First-principles data

Task: estimate the r²SCAN result for BiB3O6 (space group P2/c).
Answer: formation energy -2.20 eV atom⁻¹